Simulation summary

Task: estimate the GGA-PBE result for Nb<sub>2</sub>CN (space group Imm2, no. 44).
Answer: volume 11.2 Å³ per atom

Q: What does GGA-PBEsol give for KCdSb (space group P4/nmm, no. 129) (remark: without LO-TO splitting)?
A: The top optical phonon is 144 cm⁻¹.

Q: What does MACE-MPA-0 (machine-learned potential) give for HfSnO<sub>4</sub> (space group P-4m2, no. 115)?
A: The volume is 11.5 Å³ per atom.

Task: estimate the vdW-DF2 result for Cd<sub>5</sub>S<sub>3</sub>Se<sub>2</sub> (space group R3m, no. 160) (at 2 GPa).
Answer: volume 28.0 Å³ per atom

Task: estimate the GGA-PBEsol result for Sn<sub>2</sub>SSe (space group R-3m, no. 166) (at 0.5 GPa) (remark: without LO-TO splitting).
Answer: top optical phonon 184 cm⁻¹

Q: What does PBE+D3(BJ) give for MgZnO<sub>2</sub> (space group Pmma, no. 51) (-2% biaxial strain in the (100) plane)?
A: The lowest optical phonon at the zone centre (negative if imaginary) is 72.27 cm⁻¹ and the mean electronic relative permittivity is 3.711.

Q: What does HSE06@PBE give for a sheet of Mg2ZnCl6?
A: The calculated smallest direct gap is 6.278 eV.

Q: What does GGA-PBE give for Tl<sub>3</sub>PBr<sub>6</sub> (space group Fm-3m, no. 225) (at 0.5 GPa)?
A: The lattice constant a is 11.20 Å, the density is 5.310 g/cm³, the mean distance to the nearest neighbour is 2.893 Å, the shortest distance from Br to its first shell of neighbours is 2.565 Å, the longest distance from Br to its first shell of neighbours is 2.565 Å and the change in volume is -2.653 %.